First-principles data

| Formula | Symmetry | Theory | Result |
|---|---|---|---|
| CoRh3Pt12 | P4/mmm | DFT-r2SCAN | Co 3d PDOS at E_F (states/eV/Co atom) 0.73; Rh 4d PDOS at E_F (states/eV/Rh atom) 1.78; Pt 5d PDOS at E_F (states/eV/Pt atom) 1.06 |
| Rh-Zr-In compound Rh2ZrIn | Fm-3m | DFT-r2SCAN | mean Rh Bader volume 19.4 Å3; mean Zr Bader volume 12.8 Å3; mean In Bader volume 16.1 Å3 |